compound; symmetry; case; functional; calculated bandgap energy [eV]
TiSn; P63/mmc; on the lattice of TiGe; HISS; 0.00